At the MACE-MPA-0 (machine-learned potential) level, monoclinic Zr₄Cr₃N₇ in C2/m, #12 (-3% uniaxial deformation along [100]) shows a volume of 10.6 Å³/atom.
According to Stillinger-Weber (force field), trigonal ordered Cd₀.₈Hg₀.₂Se in P3m1, #156 has a volume of 27.8 Å³/atom.